DFT results

Within DFT (r2SCAN), the Al2Ga3InN6 (10-10) surface (P31m, No. 157) (14.5 Å film) is found to have a VBM depth below vacuum of 6.13 eV.

Y2Ni3Cu (P63/mmc) was studied in DFT (r2SCAN), where its computed band gap equals 0.00 eV.

Within DFT (r2SCAN), the neutral N vacancy (site 3 of 3) in Ga6N5P (R3, No. 146) (24-atom cell) is found to have a mean outward displacement of first-shell atoms from the defect site of -0.040 Å and a largest host-atom relaxation distance of 0.109 Å.

Within DFT (r2SCAN), a Mo atom occupying a Ru lattice site in 6H-perovskite Ru2CaBa3O9 (1 in 4) (remark: not the ground state) is found to have a substitutional energy of -4.23 eV.

A neutral Al-on-Fe antisite in Al3FeBa (Pm-3m, No. 221) (35-atom cell) was studied in DFT (r2SCAN), where its density of states N(E) averaged over approximately E_F ± 0.4 eV equals 0.307 states/eV per atom.

Within PBEsol+U, a Cr atom occupying a Ta lattice site in perovskite TaKO3 (25% Cr) is found to have a total magnetization of the cell of 1 Bohr magnetons and a maximum spin magnetic moment on a single atom of 1.125 Bohr magnetons.

A Zn atom occupying a Si lattice site in GaFe2Si (P4/mmm, No. 123) (1 in 8) was studied in BEEF-vdW, where its density of states N(E) averaged over approximately E_F ± 0.4 eV equals 0.895 states/eV per atom, its spin polarisation in the vicinity of the Fermi level equals -25.94 % and its maximum spin magnetic moment on a single atom equals 0.383 Bohr magnetons.

A neutral Ga vacancy (next to 7 Ga, 2 Ni and 2 Sc) in Sc2CoNiGa10 (P4/mmm) (28-atom cell) was studied in r2SCAN+SOC, where its density of states N(E) averaged over approximately E_F ± 0.4 eV equals 0.310 states/eV per atom.

Within hybrid DFT (HSE06), a neutral O vacancy (site 2 of 3) in KH3Cu2P2O8F2 (C2/m) (36-atom cell) (remark: doubtful) is found to have a computed maximum bandgap in the neighbourhood of the Fermi energy of 2.592 eV.

Within hybrid DFT (HSE06), NiY6SiGe (P-6, No. 174) is found to have a formation energy from the elements of -0.51 eV/atom.

A Re atom occupying an In lattice site (site 2 of 2) in 3R-InSe (1 in 14) was studied in r2SCAN+rVV10 (remark: doubtful), where its lattice parameter c equals 25.20 Å.

A Pd atom occupying an Ir lattice site in Zn3RhIr2Y3 (P-62m, No. 189) (25% Pd) was studied in DFT (PBEsol), where its density of states N(E) averaged over approximately E_F ± 0.4 eV equals 0.539 states/eV per atom.

GaIn5P3Sb3 (Pmm2) was studied in DFT (PBEsol), where its mean atomic volume equals 28.8 Å³ per atom.

The (001) surface of Pb3SeTe2 (Immm) (20.1 Å film) was studied in MGGAC, where its electron affinity equals 4.29 eV.

Within DFT (PBEsol), Cs2GeF2Cl4 (I4/mmm, No. 139) (remark: doubtful) is found to have a hole effective mass (harmonic mean over directions) of 1.460 mₑ.

Within r2SCAN+SOC, the perovskite CuRbF3 (100) surface (I4/mcm, No. 140) (5.9 Å film) is found to have a computed band gap of 0.00 eV.

Sn2BeMgAs4 (I-4, No. 82) was studied in DFT (r2SCAN), where its computed band gap equals 0.90 eV.

Within SevenNet-l3i5 (machine-learned potential), a neutral Zr interstitial in GaZr3C2 (P63/mmc, No. 194) (36-atom cell, from the pure elements) is found to have a formation enthalpy of 0.75 eV.

the quaternary Heusler SnCoFeTi (110) surface (4.2 Å film) was studied in DFT (LDA), where its work function φ equals 4.50 eV.

Within HSE12, the ordered PbSe0.5Te0.5 (100) surface (Pmmn, No. 59) (17.7 Å film) is found to have an electron affinity of 3.76 eV.

An O atom occupying a S lattice site in Cs2SeS2 (Cmc21, No. 36) (1 in 12) was studied in hybrid DFT (HSE06), where its computed maximum bandgap in the neighbourhood of the Fermi energy equals 2.024 eV and its computed E_LUMO − E_HOMO equals 2.024 eV.

Hf substituting for Ti (6-fold site) in Ti2Ni (Fd-3m) (1 in 16) was studied in DFT (PBEsol), where its density of states N(E) averaged over approximately E_F ± 0.4 eV equals 1.401 states/eV per atom.

the ordered Cd0.5Zn0.5S (100) surface (P-4m2, No. 115) (9.8 Å film) was studied in hybrid DFT (HSE06), where its mean nearest-neighbour distance equals 2.390 Å, its height difference between the highest and lowest nuclei in the film equals 8.453 Å and its minimum atomic pair distance r_min equals 2.287 Å.

Within SCAN+rVV10, Ir substituting for Sn in Cu2ZnSnSe4 (I-42m) (1 in 4) is found to have a computed E_LUMO − E_HOMO of 0.000 eV.